MgSnO2 (magnesium tin oxide) (No. 99); MACE-MPA-0+D3(BJ) (machine-learned potential); cell volume per atom 17.1 A^3/atom
matlockite (PbFCl), -2.25% biaxial strain parallel to (001), zero out-of-plane strain; DFT (PBEsol); lowest Γ-point phonon frequency excluding acoustic modes (imaginary reported as negative) 50.92 cm-1
Os3Ga intermetallic (No. 194); DFT (PBE); theoretical band gap 0.00 eV
KSbS2 (No. 166), lattice fixed to that of KYS2; PET-MAD-S 1.6+D3(BJ) (machine-learned potential); bulk modulus 44 GPa
GaAlAs2 (gallium aluminum arsenide) (No. 160), lattice fixed to that of GaAlP2; DFT-LDA (remark: doubtful: the gap is so narrow that the bands may be crossed or inverted); theoretical band gap 0.05 eV
PdCo7 intermetallic (No. 69); PET-OMat-S (machine-learned potential); cell volume per atom 11.5 A^3/atom
Mg10AlAs (magnesium aluminum arsenide) (No. 38), +2.4% [010] uniaxial strain; DFT (PBEsol) (remark: doubtful); energy relative to the unstrained structure 2.025 meV per atom
BeZnTe2 (beryllium zinc telluride) (No. 115); DFT (PBEsol); calculated density 5.503 g/cm3; mean NN distance 2.494 Å; cell length a 4.116 Å; lattice parameter c 5.870 Å; average Be-site bond length (4 nearest neighbors) 2.459 Å